Ba₂OBrI [C2/m, monoclinic] by DFT (PBEsol) (remark: doubtful) → hole mass (harmonic mean over directions) 5.804 m_e